1. isolated neutral Fe–Te atom pair, pair energy minus the sum of the isolated-atom energies, lowest state found: scalar-relativistic LDA (remark: not checked against measurements) pair interaction energy at an interatomic distance of 1.3 Å 39.31 eV, pair interaction energy at an interatomic distance of 1.4 Å 24.17 eV, pair interaction energy at an interatomic distance of 1.5 Å 13.96 eV, pair interaction energy at an interatomic distance of 1.6 Å 7.235 eV, pair interaction energy at an interatomic distance of 1.8 Å -0.225 eV, pair interaction energy at an interatomic distance of 2 Å -3.148 eV
2. amorphous InGaZnO4 of low density (5.24 g/cm³), O atom (bonded to 2 In and 1 Zn at 1.92 to 2.09 Å), defect-free, quenched sample 2: LAK on r2SCAN geometries (remark: such values missed their lab check; a learned potential made the glass) C_Q (e²qQ/h) of ¹⁷O 4.90 MHz
3. t-HfO2 (P42/nmc), +3% biaxial strain relative to the polar phase's (011) plane, lowest-energy orientation for this phase: DFT-r2SCAN (remark: the same calculation in r2SCAN+rVV10 missed its lab check; the tetragonal cell is distorted, and is tetragonal only on average) total energy relative to the ferroelectric orthorhombic (Pca2_1) film 52.8 meV per formula unit
4. Al7BN8 (space group Cm), Al-site In (InAl), alloy with ordered site occupancy, 4b crystallographic site with 4 adjacent nitrogen atoms, 1.90 Å away on average: DFT-HSE06 (remark: the host's gap may be too narrow) E(0/2+) - E_VBM 0.36 eV, E_CBM - E(0/2+) 4.70 eV
5. rutile cell of 8 TiO2 formula units in which tellurium replaces 1 of the titanium atoms, stress-free, space group Cm, the ideal rutile cell's axes a ≤ b: DFT-PBEsol (remark: the same calculation in PBEsol on the r2SCAN+rVV10 structure missed its lab check; the gap is narrow, which makes responses unsure) high-frequency dielectric constant along a 7.83, b-axis optical permittivity 7.83, high-frequency dielectric constant along c 10.06
6. bare (0001) face of ruthenium, reaction SiMe3(NEt2) → SiMe3* + NEt2* (SiMe3(NEt2) = (diethylamino)trimethylsilane), 1.01 nm² surface unit cell: rev-vdW-DF2//r2SCAN+rVV10 (remark: not checked against measurements) reaction energy to the adsorbed products, relative to the separated reactants -1.83 eV
7. hydroxylated α-Al2O3(0001) slab carrying 15.3 bridging OH groups per square nanometer of surface, Ga atom (bonded to 3 C, and to O of the surface) of intact adsorbed GaEt3, adsorption density 0.73 nm⁻²: PBEsol ΔSCF on r2SCAN+rVV10 geometries (remark: its lab check passed, but had no case like this; its calibration, in a metal, may not carry over) Ga 2p3/2 core-level binding energy (CLBE, from the surface's pre-adsorption vacuum level, aligned to one measured peak) 1120.56 eV
8. initially clean Si(100)-p(2×2) (asymmetric dimers) with 13.5 F/nm² added, recoil ejection of SiF3 from the surface, single trajectory, recoil energy 4.865 eV, whole SiF3 group kicked along the outward surface normal, 1 Si–Si bond to the surface, group's Si atom 1.24 Å below the topmost atom, 1.18 nm² cell, 0 K: r2SCAN molecular dynamics max atomic displacement (slab atoms, at the time of SiF3 escape) 0.49 Å
9. RuAl (space group Pm-3m), W migration by the vacancy mechanism, on Al's site, paired with a vacancy of Al: RPBE on r2SCAN geometries (remark: not checked against measurements; activation energies built on it missed their lab check) Em (3D) 4.17 eV, highest saddle-point energy for solute jumps, relative to the most stable solute–vacancy pair 4.17 eV
10. TiN (titanium(III) nitride) (space group Fm-3m), vacancy-assisted Na migration, Ti-substitutional, in a pair with V_Ti, rich limits at Δμi = 0 or zero vacancy formation energy, whichever is reached first, without other compounds: optB86b-vdW on r2SCAN geometries (remark: the same calculation in r2SCAN missed its lab check; diffusion in real samples may be far faster) Q with thermal equilibrium vacancies (Ti-rich limit) 6.34 eV, Q with thermal equilibrium vacancies (N-rich limit) 3.83 eV
11. rock salt lanthanum monoantimonide (space group Fm-3m), DFT-r2SCAN optimised crystal structure: LAK + Boltzmann transport with a constant mean free path (remark: the same calculation in r2SCAN missed its lab check; without dispersion, so weakly bound layers or chains may lie too far apart; its Fermi surface is small, so slight doping could change this greatly) weak-field ordinary Hall coefficient at 295 K -88.3 ×10⁻¹⁰ m³/C
12. two-dimensional SnSe monolayer with the SnS-type lattice, uniform polarization reversal at fixed lattice: HSE06 on r2SCAN+rVV10 geometries (remark: not checked against measurements; not at this method's own saddle) ferroelectric switching barrier 58.39 meV per 4-atom cell
13. rock salt yttrium(III) phosphide (space group Fm-3m), DFT-r2SCAN optimised crystal structure: r2SCAN + Boltzmann transport with a constant mean free path (remark: this method missed its lab check; the bands' parts of the mean Hall coefficient nearly cancel, so unequal scattering could change even its sign) 295 K Hall concentration (unsigned, from the mean Hall coefficient) 0.375 ×10²² cm⁻³, Hall mobility per nanometre of carrier mean free path (T = 295 K) 1.62 cm²/Vs
14. amorphous indium gallium zinc oxide with an atomic ratio of In:Ga:Zn = 10:1:1, O atom (neighbours In at 2.15 Å (which has 5 O), In at 2.16 Å (6 O), In at 2.19 Å (4 O), In at 2.34 Å (6 O); 3.18 Å from the defect) at an O vacancy (charge +1; the missing O was bonded to 4 In; nearest metals In at 2.2 Å, In at 2.2 Å, In at 2.3 Å, In at 2.3 Å and In at 3.4 Å): LAK on r2SCAN geometries (remark: a learned potential made the glass; it may ionize in a larger cell; this form is never the stable one in HSE06) s-orbital spin population in the atom's PAW sphere 0.005 electrons, p component of the local spin magnetization in the PAW sphere 0.042 electrons
15. bare W(110), reaction Hf(OtBu)4 → C16H35HfO4* + H* (by C-H scission; Hf(OtBu)4 = tetrakis(tert-butoxo)hafnium) at a full inhibitor layer of trimethoxy(propyl)silane (bound by Si(nPr)(OMe)3 → SiC5H13O2* + CH2O* + ½ H2; 2.0 per nm²), less one molecule per cell,, 1.48 nm² cell, gas at 10 Pa: transition-state theory on r2SCAN+rVV10 (remark: not checked against measurements; the reference layer relaxed to a lower form; with estimated vibrations) Arrhenius activation energy of the reaction from the adsorbed state at 250 °C 0.45 eV, log10(A / s⁻¹) for the reaction from the adsorbed state at 250 °C 9.7, log k (base 10, k in s⁻¹) for the surface reaction from the adsorbed state at 250 °C 5.4, log10 of the reverse rate constant in s⁻¹ at 250 °C 0.3, log10 of the probability of reaction per gas-surface collision at 250 °C -4.1
16. wz-Al0.67Sc0.33N:Mg,Si with 4.17% Mg and 4.17% Si as percentages of all cation sites, zero external stress, random alloy modelled by one Al28Sc16Si2Mg2N48 SQS: r2SCAN+rVV10 (remark: this method missed its lab check) kt2 (electromechanical coupling) 20.8 %